Computed values

formula, system, functional, remark, minimum adsorbate–substrate bond length d(Cl–W) [Å], maximum Cl–W bond distance to the substrate [Å], z coordinate relative to the highest non-hydrogen atom of the slab without adsorbate [Å]
bare W(110), "Cl atom (bonded to 3 W of the surface) of reacted SiMe3Cl (split into C3H9Si (on W) and Cl (on W)), coverage 0.88 per nm²", r²SCAN+rVV10, other products may be lower, 2.49, 2.59, 1.9